Calculated properties

Co2Ni3P3 [Pbam] was studied in r²SCAN, where its E_f equals -0.37 eV/atom.
Within r²SCAN, Cu5SiAsS7 [P2_1] is found to have an E_f of -0.40 eV/atom.
Al16P8I13Br11 [P1] was studied in HSE06, where its calculated Eg (direct) equals 2.81 eV.
Ca3C16Cl2 [R-3m] was studied in r²SCAN+rVV10, where its average surface energy of the equilibrium crystal shape equals 1.10 J m⁻², its dominant facet family's share of the equilibrium crystal shape (ECS) area equals 44 %, its flatness of the equilibrium crystal shape equals 3.15, its elongation of the Wulff shape equals 1 and its 5 nm particle formation energy equals -0.301 eV/atom.
The (01-12) surface of Fe3Al13 [R3c] (no spin) was studied in r²SCAN, where its specific surface energy equals 1.39 J m⁻².
The (0001) surface of BaSe2 [P63/mmc] was studied in HSE06, as a correction to r²SCAN+rVV10 (remark: the crystal distorts in a learned potential), where its IP (HSE06) equals 5.43 eV and its electron affinity χ of the lowest-energy surface calculated with HSE06 equals 2.98 eV.
Y2(CN2)3 (yttrium carbodiimide) [C2/m] was studied in r²SCAN, where its E_f equals -0.94 eV/atom.
Sr16CuHf15O45F3 [R3] was studied in HSE06, where its calculated Eg (with SOC) equals 3.33 eV.
Cs4KCuO3 [Immm] was studied in r²SCAN, where its mass per unit volume equals 4.46 g/cm^3, its energy relative to competing phases equals 61 meV/atom and its crystal binding energy relative to isolated atoms equals 2.87 eV/atom.
Within r²SCAN, Ga2SbP [I-42d] is found to have a high-frequency dielectric constant ε∞ (r2SCAN) of 12.23.
the Fe5GaAl2(101) surface [I4/mmm] was studied in r²SCAN, where its specific surface energy equals 1.83 J m⁻².
chalcopyrite magnesium silicon arsenide was studied in G0W0@r²SCAN (with r²SCAN's spin-orbit coupling added), where its calculated G0W0+SOC direct band gap equals 2.08 eV and its calculated energy difference between the lowest direct and fundamental quasiparticle gaps (G₀W₀ including spin–orbit coupling) equals 0.00 eV.
Within r²SCAN, Rb2K5Li5Ba5Zn6GeF36 [Cm] is found to have a total magnetic moment per atom of 0.00 Bohr magnetons per atom.
Within r²SCAN+rVV10, La4C9 [R3c] is found to have a V/N of 15.5 A^3/atom.
Na12Li3CuMg4Mo12O48 [R-3] was studied in r²SCAN, where its mass per unit volume equals 3.83 g/cm^3, its energy relative to competing phases equals 15 meV/atom and its crystal binding energy relative to isolated atoms equals 5.17 eV/atom.
Ti2Ta2Nb3B4C4 [Immm] was studied in r²SCAN, where its bulk modulus equals 282 GPa.